Simulation summary

Zr(NMe2)4 adsorbed on bare monoclinic HfO2(001) (not dissociated, surface concentration 0.95E14 cm-2) was studied in r2SCAN+rVV10 (remark: partly dissociated, with a bond stretched by over 18%; the clean slab may have lower forms), where its shortest N(adsorbate)-Hf(surface) bond length equals 2.14 angstrom, its shortest Zr(adsorbate)-O(surface) bond length equals 2.19 angstrom, its largest adsorption-induced change in Zr-N bond length equals 0.398 angstrom and its largest adsorption-induced change in C-N bond length equals 0.042 angstrom.